First-principles data

Experiment gives Mg0.5Zn0.5O (alloy) a band gap of 4.5 eV (film). We ran DFT (PBEsol) on ordered Mg0.5Zn0.5O in R3m and found that its calculated band gap is 1.6 eV.